Calculated properties

Mg2HgCdSe4 (space group I-42m)
functional: r2SCAN+rVV10
gap slope with pressure: 54.8 meV/GPa
calculated gap slope with log volume: -2.84 eV
calculated least direct gap slope with log volume: -2.84 eV
hydrostatic bulk modulus: 51.9 GPa

PdPt5Bi (space group P4/mmm)
functional: r²SCAN
mean Bader basin volume (Pd): 13.6 Å³
mean Bader basin volume (Pt): 17.9 Å³
mean Bader basin volume (Bi): 20.4 Å³

LaPt2In3 (space group P6/mmm)
functional: r²SCAN
resistivity times mean free path along worst axis: 14.0 ×10⁻¹⁶ Ω m²

WO(Se2O5)(SeO3) (space group Cc)
functional: r2SCAN+rVV10
nearest neighbours (Se–O): 1.61 Å
nearest neighbours (W–O): 1.72 Å